First-principles data

With PBEsol, we obtain for Mg<sub>4</sub>Ag<sub>4</sub>Bi<sub>3</sub>Sb (I4mm) a density of electronic states g(E) within roughly 0.4 eV on either side of the Fermi level of 0.221 states/eV per atom and a mixing energy relative to MgAgBi and MgAgSb in the P4/nmm structure of 4.047 meV atom⁻¹.
With PBEsol, we obtain for Ag substituting for Rh in ScHfIrRh (F-43m) (1 in 8) a density of electronic states g(E) within roughly 0.4 eV on either side of the Fermi level of 0.614 states/eV per atom.
Calculations on tetragonal CaSi<sub>2</sub> with r2SCAN+SOC yield a density of electronic states g(E) within roughly 0.4 eV on either side of the Fermi level of 0.262 states/eV per atom.
With LDA, we obtain for In<sub>3</sub>GaBi<sub>4</sub> (P-43m) a density of electronic states g(E) within roughly 0.4 eV on either side of the Fermi level of 0.471 states/eV per atom.
Calculations on Ti<sub>2</sub>V<sub>3</sub>Fe (R-3m) with r2SCAN yield a density of electronic states g(E) within roughly 0.4 eV on either side of the Fermi level of 1.009 states/eV per atom.
With r2SCAN, we obtain for a neutral Ga antisite on the Zr site (GaZr) (11-fold site) in Zr<sub>5</sub>Ga<sub>2</sub>Sb (Fmmm) (32-atom simulation cell) a density of electronic states g(E) within roughly 0.4 eV on either side of the Fermi level of 0.946 states/eV per atom.
With PBEsol, we obtain for a neutral Ga vacancy (VGa) (site 2 of 3) in Sr<sub>4</sub>Ga<sub>3</sub>Ge (Pmm2) (32-atom simulation cell) a density of electronic states g(E) within roughly 0.4 eV on either side of the Fermi level of 0.737 states/eV per atom.
With PBEsol, we obtain for Pt (Fm-3m) a density of electronic states g(E) within roughly 0.4 eV on either side of the Fermi level of 1.527 states/eV per atom.
With r2SCAN+rVV10+SOC, we obtain for La2Ni4InGa3 (P-4m2) a density of electronic states g(E) within roughly 0.4 eV on either side of the Fermi level of 0.728 states/eV per atom.
With HSE06, we obtain for HfCoGe<sub>2</sub> (P4/nmm) a density of electronic states g(E) within roughly 0.4 eV on either side of the Fermi level of 0.303 states/eV per atom.
With LDA, we obtain for SrCu2O3 (Cmmm) a density of electronic states g(E) within roughly 0.4 eV on either side of the Fermi level of 0.302 states/eV per atom.
With HSE06, we obtain for Ag replacing Pt (AgPt) in B20 PtAl (1 out of 16) a density of electronic states g(E) within roughly 0.4 eV on either side of the Fermi level of 0.087 states/eV per atom.
With PBEsol, we obtain for a neutral Si vacancy (site 4 of 9) in SnSi3 (P3m1) (36-atom cell) a density of electronic states g(E) within roughly 0.4 eV on either side of the Fermi level of 0.206 states/eV per atom.
Calculations on Cd replacing Ag (CdAg) in AgAl<sub>4</sub> (I4/mmm) (1 out of 5) with r2SCAN+rVV10 (remark: doubtful) yield a density of electronic states g(E) within roughly 0.4 eV on either side of the Fermi level of 0.330 states/eV per atom.
With HSE06, we obtain for Ca<sub>2</sub>RhPt<sub>3</sub> (R-3m) a density of electronic states g(E) within roughly 0.4 eV on either side of the Fermi level of 0.396 states/eV per atom.
With HSE06, we obtain for Sc<sub>4</sub>C<sub>2</sub>STe (Amm2) a density of electronic states g(E) within roughly 0.4 eV on either side of the Fermi level of 0.150 states/eV per atom.